Crystal; Symmetry; Case; Method; Remark; Substitution energy [eV]
LiAuS; #70; Cd_Li center, on 1 of 8 sublattice sites; PBE; -; 2.64
TiSnSe₄; #156; Cl_Se center (site 3 of 4), on 1 of 16 sublattice sites; LDA; doubtful: it includes the strain energy of another functional's geometry; -1.16
WCrS₂Se₂; #156; N_S center (next to 3 Cr), on 1 of 8 sublattice sites; rev-vdW-DF2; -; 1.70
Hf₂ZrTiN₄; #2; O_N center (next to 3 Hf, 1 Ti and 2 Zr), on 1 of 16 sublattice sites; MACE-MPA-0 (machine-learned potential); -; -1.51
WSSe; #156; Cl_Se center (site 1 of 4), on 1 of 12 sublattice sites; PBE+D3(BJ); -; 1.09
CdSnAs₂; #166; Zn_Cd center, on 1 of 7 sublattice sites; MACE-MPA-0 (machine-learned potential); -; 0.08
nitratine (NaNO₃); -; Hg_Na center, on 1 of 8 sublattice sites; SCAN; doubtful: it includes the strain energy of another functional's geometry; 4.74
Sn₄S₅Se₃; #1; Sb_S center (site 5 of 5), on 1 of 10 sublattice sites; MACE-MPA-0+D3(BJ) (machine-learned potential); -; 1.59
ScBS₃; #119; Ge_B center, on 1 of 5 sublattice sites; LDA; doubtful: it includes the strain energy of another functional's geometry; -0.74
Sn₄Si₄C₅Ge₃; #6; B_C center (next to 2 Si and 2 Sn), on 1 of 10 sublattice sites; r²SCAN; -; -1.04
HfZr₃O₈; #38; Sc_Zr center (site 1 of 2), on 1 of 6 sublattice sites; AM05; doubtful: it includes the strain energy of another functional's geometry; 2.70
Hf₃TiC₂N₂; #99; Cl_N center (next to 2 Hf and 4 Ti), on 1 of 8 sublattice sites; PBE; doubtful; 2.37
YTaO₄; #4; N_O center (next to 3 O, 2 Ta and 2 Y), on 1 of 16 sublattice sites; PBEsol; -; 5.07
Sn2Si4C5Ge; Cm; Sb substituting for Si (site 1 of 4), 1 in 12; r²SCAN+SOC; doubtful: it includes the strain energy of another functional's geometry; 3.48
CaCdF4; R-3m; Al substituting for Ca, 1 in 4; PBE; -; 2.68
NaLiNb₂O₆; #146; N_O center (3-fold site), on 1 of 24 sublattice sites; PBEsol; -; 5.31
MoSiC2; P63mc; Ga substituting for Si, 1 in 8; r²SCAN; -; 1.03
B20 RhSi; -; Ga_Si center, on 1 of 16 sublattice sites; PET-MAD-S 1.6 (machine-learned potential); -; 0.03
2H-WSe₂; #194; S_Se center, on 1 of 16 sublattice sites; PET-OMat-S+D3(BJ) (machine-learned potential); -; -0.58
GaAs; #119; Sn_As center, (001)-oriented, in-plane biaxial strain of -3%, 1 of 16 sites doped; optB86b-vdW; doubtful: it includes the strain energy of another functional's geometry; 1.56
Al₃P₂As; #156; Ga_Al center (next to 4 P), on 1 of 12 sublattice sites; PBEsol; -; 0.37
SnGe₇; #25; As_Sn center, on 1 of 4 sublattice sites; PBE; doubtful: it includes the strain energy of another functional's geometry; 0.15
marcasite-type CrSb₂; -; Sn_Sb center, on 1 of 16 sublattice sites; PBE; not the ground state; 0.31
Ga₅AlSb₆; #156; Si_Ga center (site 4 of 5), on 1 of 15 sublattice sites; SCAN; doubtful: it includes the strain energy of another functional's geometry; 1.28